Simulation summary

Task: estimate the r2SCAN+rVV10 result for a bilayer of α-In2Se3 (fourfold side up) on α-In2Se3 (fourfold side down) in AbBcA AcBbA stacking (under a vertical pressure of 8 GPa, sites lettered from the bottom, anions in capitals) (remark: not checked against measurements; a layer's own planes slip at some shifts, so it may keep its form only by symmetry; the stacking is a saddle in r2SCAN+rVV10 once the layers' own planes may shear).
Answer: energy (enthalpy) relative to AbBcA BaCcB stacking 650.62 meV per unit cell and interlayer spacing between the facing atomic planes 3.188 Å